Calculated properties

Q: What does PBEsol give for NbSi in Cmmm?
A: The density of states within about 0.4 eV of the Fermi energy is 0.518 states/eV per atom.

Q: What does r2SCAN give for CuInSnTeSe3 in P1 (uniaxially strained by +1.2% along [010])?
A: The mean atomic volume is 28.5 Å³ per atom.